{"compound": "NiAl (nickel monoaluminide)", "space_group": "Pm-3m, no. 221", "system": "random distribution of P on the Al sublattice, 6.1 defects per 100 lattice sites, i.e. 12% of the Al sublattice", "method": "PBEsol", "typical distance from P to the nearest P [Å]": 3.71, "typical distance from P to the nearest Al [Å]": 2.81, "typical distance from P to the nearest Ni [Å]": 2.29, "typical distance from Al to the nearest Al [Å]": 2.79, "typical distance from Al to the nearest Ni [Å]": 2.45, "typical distance from Ni to the nearest Ni [Å]": 2.71}